DFT results

Q: What does HSE06 hybrid DFT give for Sb on Ga's site in wurtzite GaN (P63mc) (charge +1, spin 1/2, about C3v symmetry, nucleus: Ga with 4 N at 1.93 to 1.97 Å, 5.16 Å from the atom with the most spin, mean of 3 alike) (remark: the isotropic part lacks core polarization)?
A: The gallium-69 hyperfine parameter along the principal axis of weakest coupling is -0.35 MHz, the intermediate-magnitude principal value of the ⁶⁹Ga hyperfine tensor is -0.59 MHz and the gallium-69 hyperfine parameter along the principal axis of strongest coupling is 6.56 MHz.

Q: What does HSE06 hybrid DFT give for N on O's site next to interstitial H in β-Ga2O3 (C2/m) (charge +1, spin 1/2, on the O site with 3 Ga at a mean 1.87 Å, about C1 symmetry, nucleus: Ga with 3 O at 1.80 to 1.94 Å and 1 N at 1.87 Å, 1.87 Å from the atom with the most spin) (remark: this charge is never the stable one; the isotropic part lacks core polarization)?
A: The gallium-69 hyperfine parameter along the principal axis of weakest coupling is -133 MHz, the intermediate-magnitude principal value of the ⁶⁹Ga hyperfine tensor is -141 MHz and the gallium-69 hyperfine parameter along the principal axis of strongest coupling is -143 MHz.

Task: estimate the HSE06 hybrid DFT result for the Li–F complex (Li_Zn–F_O) in InGaZnO₄ (P2/m) (Ga and Zn ordered in rows, charge +1, spin 1/2, on the O site with 3 In and 1 Zn at a mean 2.12 Å, about Cs symmetry, nucleus: Ga with 5 O at 1.85 to 2.09 Å, 1.97 Å from the atom with the most spin, mean of 2 alike) (remark: the isotropic part lacks core polarization).
Answer: gallium-69 hyperfine parameter along the principal axis of weakest coupling -65.1 MHz, intermediate-magnitude principal value of the ⁶⁹Ga hyperfine tensor -66.9 MHz and gallium-69 hyperfine parameter along the principal axis of strongest coupling -69.1 MHz